[DFT-PBEsol] CoPtZn2 (Fm-3m), (110) surface, 4.2 Å film: net magnetization = 0.3 Bohr magnetons per atom
[HSE12s] FeAuZn (P4/nmm), (101) surface, 11.3 Å film: net magnetization = 1.1 Bohr magnetons per atom
[DFT-PBEsol] CuCoHf₂ (P4/mmm): net magnetization = 0.1 Bohr magnetons per atom
[DFT-r2SCAN] FeMo5Co (Amm2): net magnetization = 0.7 Bohr magnetons per atom